- gas-phase BH⁺ production via e⁻ + BH(AsH3) → BH⁺ + AsH3 + 2e⁻: ωB97M-V//ωB97X-D3(BJ) (remark: not checked against measurements; a ground state's spin is unsure; a species has a lower, rearranged form; the neutral has a lower form) thermochemical threshold Eth(0 K) 9.90 eV
- gas-phase ion-pair formation e⁻ + mmp → Me2CO⁺ + CH2OMe⁻ (rearranged) + e⁻, parent molecule: 1-methoxy-2-methyl-2-propoxyl radical: ωB97M-V//ωB97X-D3(BJ) (remark: not checked against measurements) thermochemical threshold Eth(0 K) 7.74 eV
- production of NH2⁻ plus CoCl2 by dissociative attachment of a free electron to vapor-phase CoCl2(NH2): B2GP-PLYP-D3(BJ)//ωB97X-D3(BJ) (remark: not checked against measurements; an electronic state is unsure) thermochemical threshold Eth(0 K) 0.36 eV
- gas-phase dissociative electron attachment e⁻ + RhCp(CO) → Rh(CO)⁻ + Cp: ωB97M-V//ωB97X-D3(BJ) (remark: not checked against measurements; a ground state's spin is unsure) thermochemical threshold Eth(0 K) 1.99 eV
- gas-phase dissociative ionization e⁻ + SiH2MeCl → SiHMeCl⁺ + H + 2 e⁻: ωB97M-V//ωB97X-D3(BJ) (remark: not checked against measurements) thermochemical threshold Eth(0 K) 11.06 eV
- the gas-phase dissociative ionization e⁻ + 4-CF3C6H4NH2 → C7H5F3N (SMILES [NH]c1ccc(C(F)(F)F)cc1) + H⁺ + 2 e⁻, parent molecule: 4-(trifluoromethyl)aniline: r²SCAN-D4//ωB97X-D3(BJ) thermochemical threshold Eth(0 K) 17.41 eV
- dipolar dissociation (DD) channel e + V(O)H3 → H⁻ + [V(O)H2]⁺ + e (gas phase, rearranged cation): PBE0-D3(BJ)//ωB97X-D3(BJ) (remark: not checked against measurements) thermochemical threshold Eth(0 K) 8.70 eV
- gas-phase ion-pair formation e⁻ + RhCp(C2Me2) → Rh(C2Me2)⁺ + Cp⁻ + e⁻, C2Me2: 2-butyne: PBE0-D3(BJ)//ωB97X-D3(BJ) (remark: not checked against measurements; a ground state's spin is unsure) thermochemical threshold Eth(0 K) 8.98 eV
- dissociative electron attachment to gas-phase NCl2Br giving NClBr⁻ (a weakly bound complex of fragments) + Cl: ωB97M-V//ωB97X-D3(BJ) (remark: not checked against measurements) thermochemical threshold Eth(0 K) -0.73 eV
- gas-phase dissociative ionization e⁻ + Sc(vinyl)Cl2 → ScCl2 + C2H3⁺ + 2 e⁻: B2GP-PLYP-D3(BJ)//ωB97X-D3(BJ) (remark: not checked against measurements) thermochemical threshold Eth(0 K) 12.27 eV
- gas-phase MnCl⁺ production via e⁻ + MnCl(CO) → MnCl⁺ + CO + 2e⁻: ωB97M-V//ωB97X-D3(BJ) (remark: not checked against measurements) thermochemical threshold Eth(0 K) 8.36 eV
- gas-phase dissociative electron attachment e⁻ + SnMe3(vinyl) → SnMe2(vinyl) + CH3⁻: ωB97M-V//ωB97X-D3(BJ) (remark: not checked against measurements) thermochemical threshold Eth(0 K) 2.92 eV
- the gas-phase dissociative ionization e⁻ + Ir(C2H4)2 → Ir(C2H4) + C2H4⁺ + 2 e⁻: r²SCAN-D4//ωB97X-D3(BJ) (remark: not checked against measurements) thermochemical threshold Eth(0 K) 12.63 eV
- gas-phase dissociative ionization e⁻ + EtC≡CEt → CH3CHCCCH2CH3⁺ + H + 2 e⁻, parent molecule: 3-hexyne: PBE0-D3(BJ)//ωB97X-D3(BJ) thermochemical threshold Eth(0 K) 10.63 eV
- gas-phase dissociative ionization e⁻ + GeH2Et2 → GeHEt2⁺ + H + 2 e⁻: r²SCAN-D4//ωB97X-D3(BJ) (remark: not checked against measurements) thermochemical threshold Eth(0 K) 10.12 eV
- gas-phase dissociative electron attachment e⁻ + GaMe(SiMe3) → GaMe + SiMe3⁻: B2GP-PLYP-D3(BJ)//ωB97X-D3(BJ) (remark: not checked against measurements) thermochemical threshold Eth(0 K) 0.50 eV
- gas-phase dissociative electron attachment e⁻ + InMe(SMe) → InMe⁻ + SMe: ωB97M-V//ωB97X-D3(BJ) (remark: not checked against measurements) thermochemical threshold Eth(0 K) 1.44 eV
- F-atom loss on electron ionization of gaseous BF(OH)2 (products: B(OH)2⁺ + F + 2 e⁻): PBE0-D3(BJ)//ωB97X-D3(BJ) (remark: not checked against measurements) thermochemical threshold Eth(0 K) 13.89 eV
- O-atom loss on electron ionization of gaseous ReO3(OH) (products: ReO2(OH)⁺ + O + 2 e⁻): ωB97M-V//ωB97X-D3(BJ) (remark: not checked against measurements) thermochemical threshold Eth(0 K) 15.21 eV
- the gas-phase dissociative electron attachment e⁻ + AlH2(SiMe3) → AlH2⁻ + SiMe3: ωB97M-V//ωB97X-D3(BJ) (remark: not checked against measurements) thermochemical threshold Eth(0 K) 1.88 eV
- process YH3(g) + e⁻ → YH2(g) + H⁺(g) + 2e⁻: r²SCAN-D4//ωB97X-D3(BJ) (remark: not checked against measurements) thermochemical threshold Eth(0 K) 16.54 eV
- electron-impact ion-pair formation from gas-phase InH2(OH2) producing InH2⁻ and H2O⁺: CCSD(T)//ωB97X-D3(BJ) (remark: not checked against measurements) thermochemical threshold Eth(0 K) 11.47 eV
- gas-phase dissociative electron attachment e⁻ + SnH2Me2 → SnHMe2⁻ + H: r²SCAN-D4//ωB97X-D3(BJ) (remark: not checked against measurements) thermochemical threshold Eth(0 K) 1.55 eV
- electron-impact dissociative attachment of CH2FCH2F gas forming CH2FCH2 and F⁻, parent molecule: 1,2-difluoroethane: PBE0-D3(BJ)//ωB97X-D3(BJ) (remark: not checked against measurements) thermochemical threshold Eth(0 K) 1.43 eV